First-principles data

* InP [F-43m], in uniaxial strain normal to (110), lateral lattice held: r2SCAN meta-GGA bond distance r_In–P (bond with the largest elongation, ε_tensile = 15%) 2.777 Å, bond distance r_In–P (bond with the largest elongation, ε_tensile = 18%) 2.833 Å, bond distance r_In–P (bond with the largest elongation, ε_tensile = 21%) 2.889 Å, bond distance r_In–P (bond with the largest elongation, ε_tensile = 24%) 2.950 Å, bond distance r_In–P (bond with the largest elongation, ε_tensile = 27%) 3.011 Å, bond distance r_In–P (bond with the largest elongation, ε_tensile = 30%) 3.074 Å